First-principles data

Crystal; Space group; Case; Functional; Result; observed
monoclinic Sc2BiSe5; C2/m; -; r²SCAN+rVV10; "density 5.24 g/cm^3; formation energy with respect to competing phases 51 meV per atom; cohesive energy 4.38 eV/atom"; -
Li2Ti2NbN5; C2/m; no spin; DFT (r2SCAN); "density 4.69 g/cm^3; cohesive energy 5.71 eV/atom"; -
tetragonal Ti3InN3; P4/nmm; -; DFT (r2SCAN); "density 5.93 g/cm^3; formation energy with respect to competing phases 36 meV per atom; cohesive energy 6.03 eV/atom; electronic DOS g(EF) 0.41 per eV per atom"; -
Hf3V2C2; I4/mmm; -; DFT (r2SCAN); "density 10.54 g/cm^3; cohesive energy 6.83 eV/atom; electronic DOS g(EF) 0.49 per eV per atom"; -
tetragonal Sn3Nb3Zr2; I4/m; -; DFT (r2SCAN); "density 8.27 g/cm^3; formation energy with respect to competing phases 55 meV per atom; cohesive energy 5.42 eV/atom; electronic DOS g(EF) 0.70 per eV per atom"; -
tetragonal Sr4Sb2Te; I-42d; -; r²SCAN+rVV10; "density 4.87 g/cm^3; formation energy with respect to competing phases -33 meV per atom; cohesive energy 3.78 eV/atom"; -
hexagonal V4PtN3; P63/mmc; -; DFT (r2SCAN); "density 9.09 g/cm^3; formation energy with respect to competing phases 147 meV per atom; cohesive energy 5.88 eV/atom; electronic DOS g(EF) 0.59 per eV per atom"; -
tetragonal Ga5CrTi2; P4/mmm; -; DFT (PBEsol); "density 7.18 g/cm^3; formation energy with respect to competing phases 38 meV per atom; electronic DOS g(EF) 0.33 per eV per atom"; -
monoclinic MoTiZn2N4; Pc; -; DFT (r2SCAN); "density 5.57 g/cm^3; formation energy with respect to competing phases 206 meV per atom; cohesive energy 4.63 eV/atom"; -
triclinic TaRuBiO7; P-1; -; r²SCAN+rVV10; "density 7.40 g/cm^3; cohesive energy 5.53 eV/atom"; -
TaOsC; P3; -; DFT (r2SCAN); "density 17.10 g/cm^3; formation energy with respect to competing phases 149 meV per atom; cohesive energy 8.21 eV/atom; electronic DOS g(EF) 0.40 per eV per atom"; -
RaBa2HfO5; Immm; -; DFT (r2SCAN); "density 7.68 g/cm^3; cohesive energy 6.10 eV/atom"; -
tetragonal SnAlIn2Ba; I4mm; -; DFT (r2SCAN); "density 5.86 g/cm^3; cohesive energy 3.16 eV/atom; electronic DOS g(EF) 0.256 per eV per atom"; -
monoclinic Sn2In2S5; P21/m; -; r²SCAN+rVV10; "density 5.09 g/cm^3; formation energy with respect to competing phases 127 meV per atom; cohesive energy 3.60 eV/atom; electronic DOS g(EF) 0.27 per eV per atom"; -
trigonal Bi4SnCr2; P-3m1; -; r²SCAN+rVV10; "density 9.07 g/cm^3; formation energy with respect to competing phases 56 meV per atom; cohesive energy 2.97 eV/atom; electronic DOS g(EF) 0.33 per eV per atom"; -
NaInHfGeTe6; C2; no spin; r²SCAN+rVV10; "density 5.76 g/cm^3; cohesive energy 3.44 eV/atom"; -
Ir2MoO7; P21/c; -; r²SCAN+rVV10; "density 8.83 g/cm^3; formation energy with respect to competing phases 44 meV per atom; cohesive energy 5.50 eV/atom; electronic DOS g(EF) 0.35 per eV per atom"; -
Mn2GaGe; I4/mmm; -; DFT (r2SCAN); "density 7.10 g/cm^3; formation energy with respect to competing phases 62 meV per atom; cohesive energy 3.43 eV/atom; electronic DOS g(EF) 0.43 per eV per atom"; -
orthorhombic VMn2Mg2O5; Immm; -; r²SCAN+U; "density 4.74 g/cm^3; formation energy with respect to competing phases 42 meV per atom"; -
triclinic Cr2GeO5; P-1; -; r²SCAN+U; "density 5.05 g/cm^3; formation energy with respect to competing phases 1 meV per atom"; -
triclinic Li2V2P6O18·14H2O; P1; -; r²SCAN+U; "density 2.18 g/cm^3; formation energy with respect to competing phases 29 meV per atom"; -
Cu2V2O7; Fdd2; -; r²SCAN+U; "density 4.01 g/cm^3; formation energy with respect to competing phases 8 meV per atom"; density = 3.969 g/cm³ (α, single crystal, measured density)
Ag2ScRuO5; P-1; -; DFT (r2SCAN); "density 5.72 g/cm^3; formation energy with respect to competing phases 57 meV per atom; cohesive energy 4.86 eV/atom"; -
hexagonal NbNa2Se3; P63/mcm; -; r²SCAN+rVV10; "density 4.57 g/cm^3; formation energy with respect to competing phases 82 meV per atom; cohesive energy 3.95 eV/atom"; -